Calculated properties

rev-vdW-DF2 gives the loss of one O atom from adsorbed CH3O to the Ru(10-11) surface, leaving CH3* and O* a transition-state C–O bond length for the bond being broken of 1.88 Å, a magnitude of the imaginary vibrational wavenumber at the saddle point, slab kept rigid of 603 1/cm, a net adsorbate charge at the transition state from Bader analysis of -0.59 e and a ZPE difference between transition state and initial state of -0.12 eV. rev-vdW-DF2 gives CH3OH(a) → CH3(a) + OH(a) on Rh(111) precovered with 9.9 × 10¹⁴ CO/cm² (1.01 nm² surface supercell) (remark: the barrier may be too high, as the path starts above the reactants' lowest state) a transition-state C–O bond length for the bond being broken of 2.20 Å, a magnitude of the imaginary vibrational wavenumber at the saddle point, slab kept rigid of 498 1/cm, a net adsorbate charge at the transition state from Bader analysis of -0.04 e and a ZPE difference between transition state and initial state of -0.15 eV. rev-vdW-DF2 gives the elementary step HCOOH* → HCO* + OH* on Mo(110) at an Cl precoverage of 8.9 nm⁻² (1.12 nm² surface supercell) (remark: the layer rearranges into a higher form than its reference, and a lower one may exist) a transition-state C–O bond length for the bond being broken of 1.95 Å, a magnitude of the imaginary vibrational wavenumber at the saddle point, slab kept rigid of 296 1/cm, a net adsorbate charge at the transition state from Bader analysis of -1.13 e and a ZPE difference between transition state and initial state of -0.06 eV.